Simulation summary

InPd$_6$La$_2$ [P$\bar{3}$m1] was studied in PBEsol, where its cell length a equals 5.726 angstrom, its cell length c equals 6.177 angstrom, its D$_{calc}$ equals 9.765 g/cm3 and its average distance from each atom to its closest neighbor equals 2.709 angstrom.